Ag at the Σ13(431)[-111] symmetric tilt GB in bcc Mo, 0.99 solute atoms/nm² by GGA-PBEsol (remark: the same calculation in r2SCAN missed its lab check) → segregation energy from its most stable site in bulk Mo (negative if bound) (most stable site) -0.68 eV